DFT results

According to PET-OMat-S (machine-learned potential), ScCu₂Ag₂Sn (P-4m2) (superlattice with 2/2 periodicity) (remark: doubtful: it relaxed to a cell whose proportions differ from the given one's by over 8%) has a volume of 17.6 Å³/atom.